{"compound": "rutile SnO₂", "system": "Fe incorporated on the Sn sublattice, charge +1, 3 unpaired electrons", "method": "PBEsol (partly with r²SCAN force constants) + T-matrix", "remark": "not checked against measurements; the defect's scattering is probably a little low; a charged defect's resonance can depend on the cell's size; leaves out scattering by the defect's spin or reorientation; the change in the bonds probably reaches beyond the atoms calculated; sensitive to a small gap between the defect's levels", "lowest resonant phonon-scattering frequency (sharp or broad, from the scattering phase shifts) [THz]": 4.4}
{"compound": "diamond cubic Si", "system": "substitutional I, charge +2, 1 unpaired electron", "method": "PBEsol (partly with r²SCAN force constants) + T-matrix", "remark": "not checked against measurements; leaves out scattering by the defect's spin or reorientation; from a small supercell, whose images affect the defect strongly", "lowest resonant phonon-scattering frequency (sharp or broad, from the scattering phase shifts) [THz]": 2.0}
{"compound": "2H-AlN", "system": "Ni at an interstitial site, charge +1, 1 unpaired electron", "method": "HSE06 (partly with r²SCAN force constants) + T-matrix", "remark": "not checked against measurements; the defect's scattering is probably a little low; a charged defect's resonance can depend on the cell's size; leaves out scattering by the defect's spin or reorientation", "lowest resonant phonon-scattering frequency (sharp or broad, from the scattering phase shifts) [THz]": 3.5}
{"compound": "diamond-cubic Ge", "system": "substitutional Ta, charge +1, Ta relaxed off the site, like an interstitial beside a vacancy", "method": "r²SCAN + T-matrix", "remark": "not checked against measurements", "lowest resonant phonon-scattering frequency (sharp or broad, from the scattering phase shifts) [THz]": 1.7}
{"compound": "β-Si₃N₄", "system": "nitrogen monovacancy (V_N), 2c (on the threefold axis) N site, charge +1", "method": "HSE06 (partly with r²SCAN force constants) + T-matrix", "remark": "not checked against measurements; the defect's scattering is probably a little low; a charged defect's resonance can depend on the cell's size; this method makes the pure crystal's conductivity far too high; a lower structure may have been missed; this charge state may not be the stable one", "lowest resonant phonon-scattering frequency (sharp or broad, from the scattering phase shifts) [THz]": 4.4}
{"compound": "cubic BP", "system": "N at an interstitial site, charge -1", "method": "PBEsol (partly with r²SCAN force constants) + T-matrix", "remark": "not checked against measurements; from a small supercell, whose images affect the defect strongly; rough, as an atom is too loosely held to be harmonic", "lowest resonant phonon-scattering frequency (sharp or broad, from the scattering phase shifts) [THz]": 2.1}
{"compound": "beta-Ga₂O₃", "system": "Na incorporated on the Ga sublattice, octahedral Ga site, neutral", "method": "HSE06 (partly with r²SCAN force constants) + T-matrix", "remark": "not checked against measurements; rough, as an atom is too loosely held to be harmonic", "lowest resonant phonon-scattering frequency (sharp or broad, from the scattering phase shifts) [THz]": 1.5}
{"compound": "zinc-blende AlSb", "system": "H at an interstitial site, charge -1", "method": "PBEsol (partly with r²SCAN force constants) + T-matrix", "remark": "not checked against measurements; the defect's scattering is probably a little low; a charged defect's resonance can depend on the cell's size", "lowest resonant phonon-scattering frequency (sharp or broad, from the scattering phase shifts) [THz]": 1.6}
{"compound": "zinc-blende GeSi", "system": "Mg at an interstitial site, ordered model, charge +2", "method": "HSE06 (partly with r²SCAN force constants) + T-matrix", "remark": "not checked against measurements; the real, disordered material conducts heat much less well", "lowest resonant phonon-scattering frequency (sharp or broad, from the scattering phase shifts) [THz]": 4.8}
{"compound": "ZnInGaO4", "space_group": "R3m", "system": "Na on In's site, ordered model, neutral", "method": "HSE06 (partly with r²SCAN force constants) + T-matrix", "remark": "not checked against measurements; the real, disordered material conducts heat much less well", "lowest resonant phonon-scattering frequency (sharp or broad, from the scattering phase shifts) [THz]": 2.6}
{"compound": "wurtzite GaN", "space_group": "P6₃mc", "system": "Cl incorporated on the N sublattice, charge +2", "method": "r²SCAN + T-matrix", "remark": "not checked against measurements; the defect's scattering is probably a little low; a charged defect's resonance can depend on the cell's size", "lowest resonant phonon-scattering frequency (sharp or broad, from the scattering phase shifts) [THz]": 3.2}
{"compound": "4H-SiC", "system": "Ta incorporated on the C sublattice, 4H polytype, quasi-cubic (k) C site, charge +3, Ta relaxed off the site, like an interstitial beside a vacancy", "method": "PBEsol (partly with r²SCAN force constants) + T-matrix", "remark": "not checked against measurements; the defect's scattering is probably a little low; a charged defect's resonance can depend on the cell's size; from a small supercell, whose images affect the defect strongly", "lowest resonant phonon-scattering frequency (sharp or broad, from the scattering phase shifts) [THz]": 3.3}
{"compound": "wurtzite BeO", "space_group": "P6₃mc", "system": "Mg incorporated on the Be sublattice, charge -2", "method": "PBEsol (partly with r²SCAN force constants) + T-matrix", "remark": "not checked against measurements; the defect's scattering is probably a little low; a charged defect's resonance can depend on the cell's size", "lowest resonant phonon-scattering frequency (sharp or broad, from the scattering phase shifts) [THz]": 4.0}
{"compound": "diamond (C)", "system": "substitutional Gd, charge -1", "method": "r²SCAN + T-matrix", "remark": "not checked against measurements", "lowest resonant phonon-scattering frequency (sharp or broad, from the scattering phase shifts) [THz]": 3.4}
{"compound": "zinc-blende GaAs", "space_group": "F-43m", "system": "Al on Ga's site, neutral", "method": "PBEsol (partly with r²SCAN force constants) + T-matrix", "remark": "not checked against measurements", "lowest resonant phonon-scattering frequency (sharp or broad, from the scattering phase shifts) [THz]": 3.2}
{"compound": "zinc-blende InAs", "system": "La incorporated on the In sublattice, neutral", "method": "HSE06 (partly with r²SCAN force constants) + T-matrix", "remark": "not checked against measurements; from a small supercell, whose images affect the defect strongly", "lowest resonant phonon-scattering frequency (sharp or broad, from the scattering phase shifts) [THz]": 1.1}